Computed values

interstitial Cl in a-InGaZnO4 at a reduced density of 5.24 g/cm³, charge -1, as a chloride ion, with Cl bonded to Zn at 2.39 Å, In at 2.79 Å
functional: r2SCAN meta-GGA
remark: a learned potential made the glass
highest defect-mode frequency in the harmonic, fixed-host approximation: 223 cm⁻¹
QTAIM charge of that Cl atom: -0.69 e